- SrScPd2Al in I-4m2: r2SCAN volume 22 Å³ per atom
- MgPt2O6 in P-31m: r2SCAN volume 11 Å³ per atom
- MgTi2O4 in Imma: r²SCAN+U volume 11 Å³ per atom
- V3W5 in Im-3m: r2SCAN volume 15 Å³ per atom